Calculated properties

multilayer WS2 (layers: 5, stacking: AbA BaB AcA CbC BcB), atomic planes listed from the bottom, A/B/C for anions and a/b/c for cations; r2SCAN+rVV10; lattice constant (fixed at the lone layer's): 3.173 Å
a 5-layer stack of BN in Ab Bc Ab Ba Cb stacking, sites lettered from the bottom, anions in capitals; rev-vdW-DF2 (remark: not checked against measurements); lattice constant (fixed at the lone layer's): 2.509 Å; interlayer binding energy (per interface): 21.27 meV/Å²; electrostatic potential step (vacuum above minus below): -142.9 mV; out-of-plane 2D polarization (positive upward): -1.265 pC/m
few-layer MoS2 (N = 4) with AbA BaB AbA BaB stacking order, atomic planes listed from the bottom, A/B/C for anions and a/b/c for cations; optB86b-vdW (remark: not checked against measurements); lattice constant (fixed at the lone layer's): 3.161 Å; interlayer binding energy (per interface): 25.33 meV/Å²; electrostatic potential step (vacuum above minus below): 0.0 mV; out-of-plane 2D polarization (positive upward): 0.000 pC/m
a 3-layer stack of InSe in AbbA CaaC AccA stacking, sites lettered from the bottom, anions in capitals; rev-vdW-DF2 (remark: not checked against measurements); lattice constant (fixed at the lone layer's): 4.035 Å; interlayer binding energy (per interface): 15.68 meV/Å²; electrostatic potential step (vacuum above minus below): 7.1 mV; out-of-plane 2D polarization (positive upward): 0.063 pC/m
AbA BcB AbA BaB AbA polytype of 5-layer WSe2, atomic planes listed from the bottom, A/B/C for anions and a/b/c for cations; optB86b-vdW (remark: not checked against measurements); lattice constant (fixed at the lone layer's): 3.297 Å; interlayer binding energy (per interface): 25.13 meV/Å²; electrostatic potential step (vacuum above minus below): 0.0 mV; out-of-plane 2D polarization (positive upward): 0.000 pC/m
stack of MoS2, WS2 and WS2 (bottom to top) in AbA CaC BcB stacking, stacking listed bottom to top, anions in uppercase, layers strained to a common in-plane lattice constant; r2SCAN+rVV10 (remark: not checked against measurements); lattice constant: 3.173 Å; biaxial strain of the MoS2 layer: 0.05 %; biaxial strain of the WS2 layer: -0.02 %; interlayer binding energy (per interface): 21.98 meV/Å²; electrostatic potential step (vacuum above minus below): 140.3 mV; out-of-plane 2D polarization (positive upward): 1.242 pC/m